Simulation summary

At the DFT-r2SCAN level, HfTi2C2Sb2 (space group R-3m, #166) shows a shear modulus of 30 GPa and a Young's modulus of 77 GPa. At the DFT-r2SCAN level, BaSrCaH4Cl2 (space group I4mm) shows a magnetic moment of 0.00 μB per atom. At the DFT-r2SCAN level, BaSrCa5Bi2SiO6 (space group Cm, #8) shows a shear modulus of 35 GPa and a Young's modulus of 86 GPa. According to r2SCAN+rVV10, the (010) face of CsLi2AlAs2 (space group Ibam, #72) has a semilocal ionisation energy of 1.24 eV and a semilocal electron affinity of -0.54 eV. At the a learned potential, on a structure that the potential relaxed and DFT didn't level, Pt3Sb2 (space group Pnma, #62) shows a volume by a learned potential, on a structure that it relaxed and DFT didn't of 18.85 Å³ per atom, a formation energy by a learned potential, on a structure that it relaxed and DFT didn't of -0.199 eV per atom and an energy above rivals by a learned potential, on a structure that it relaxed and DFT didn't of 164 meV per atom. At the DFT-HSE06 level, Ba2MgZn3As4 (space group P42/mcm, #132) shows a calculated band gap of 0.57 eV. According to DFT-r2SCAN, CrAu4Al (space group Pmmm) has a formation energy of -0.18 eV per atom. According to band alignment in G0W0 (on r2SCAN's bands), the (001) face of zirconium(IV) molybdate (space group C2, #5) has an ionisation energy by G0W0 of 9.69 eV and an electron affinity by G0W0 at the most stable face of 6.44 eV. At the DD-r2SCANH with spin-orbit coupling level, BaAg2GeS4 (space group I-42m, #121) shows an excess of the least direct gap over the band gap by DD-r2SCANH of 0.43 eV. According to DFT-PBEsol, Ti4Au2SiC2 (space group P63/mmc) has a density of 8.70 g/cm³, an energy above competing phases of 33 meV/atom and a states at Fermi level of 0.39 per eV per atom. At the DFT-HSE06 level, NaBa2CoN3 (space group P21/m, #11) shows a calculated band gap of 0.43 eV. According to DFT-r2SCAN, a neutral O vacancy defect in indium orthoniobate (space group P2/c, #13) (O-rich growth conditions) has a formation energy of 4.73 eV. At the DFT-r2SCAN level, Y2Zr7O2N8 (space group R-3m, #166) shows a density of 6.60 g/cm³, a cohesive energy of 6.97 eV/atom and a states at Fermi level of 0.218 per eV per atom. At the HSE06+D3 level, RbMg2BiTe (space group Pnma, #62) shows a magnetic moment of 0.00 μB per atom. According to DFT-r2SCAN, GaIr(BO3)2 (space group R-3) has a calculated band gap of 2.89 eV. At the DFT-r2SCAN level, HfZrCu2GeSi (space group I4mm, #107) shows a magnetic moment of 0.00 μB per atom.